In4Pd6SnPb (C2/m, no. 12), +1% biaxial strain in the (100) plane, other dimensions held by HSE06 => calculated band gap 0.00 eV